Calculated properties

Ba5Ru2O9I2 (space group R-3m) / HSE06 hybrid DFT / computed least direct gap 2.60 eV
Na3Si2B6 (space group P-3m1) / r2SCAN+rVV10 / formation energy -0.1 eV/atom
Ag2SiTe3 (space group Imm2) / HSE06 hybrid DFT / density 5.66 g/cm³
(10-10)-oriented Ca6RuPd2 surface (space group P-62m) / r2SCAN meta-GGA / work function 2.7 eV
(0001)-oriented Ca2Ta3N6 surface (space group P63/mcm) / r2SCAN meta-GGA / surface energy 1.8 J/m2
ordered In0.5Al0.5P (space group P-4m2) / r2SCAN meta-GGA / shear modulus 42 GPa / Young's modulus 107 GPa
Sr4Cd2As2Se3 (space group P-3m1) / G0W0 from r2SCAN (with r2SCAN's spin-orbit coupling added) / computed least direct gap by G0W0 with spin-orbit coupling 1.73 eV / computed excess of the least direct gap over the band gap by G0W0 with spin-orbit coupling 0.02 eV
Ir2CuGa3 (space group C2) / r2SCAN meta-GGA / computed band gap 0.0 eV
(310)-oriented Zr4CN surface (space group I41md) / r2SCAN meta-GGA / surface energy 2.0 J/m2
ZnFe7Si4O16 (space group Pmn21) / r2SCAN+U / computed band gap 2.4 eV
TiFe (space group Pm-3m), (221) surface, no spin / r2SCAN meta-GGA / work function 4.0 eV
Ti2Co5Al3 (space group R-3m) / r2SCAN meta-GGA / density 6.46 g/cm³ / energy above competing phases 13 meV/atom / cohesive energy 4.96 eV/atom / states at Fermi level 0.25 per eV per atom